Simulation summary

r2SCAN gives O on S's site next to a vacancy of Mo in 2H-MoS2 [P63/mmc] (2H polytype, at the measured lattice, charge -2, atom: S with 1 S at 2.04 Å and 2 Mo at 2.40 to 2.42 Å, 1.7 Å from the defect) a ground-state Bader charge of S of -0.25 e and a Δq_Bader(S) relative to the pristine bulk of 0.38 e.